{"formula": "FeMgPbH6", "sg": "F-43m, no. 216", "case": "at 4 GPa", "xc": "GGA-PBE", "me* [m0]": 0.77}
{"formula": "HfZr3O8", "sg": "P-4m2", "case": "+0.8% uniaxial strain along [110]", "xc": "GGA-PBEsol", "me* [m0]": 0.81}
{"formula": "molybdenum dioxydibromide", "sg": "Cc, no. 9", "case": "+3% shear strain between [001] and [010]", "xc": "DFT-LDA", "me* [m0]": 0.59}
{"formula": "GaCuSiO4", "sg": "I212121, no. 24", "case": "at 3 GPa", "xc": "r²SCAN", "me* [m0]": 0.50}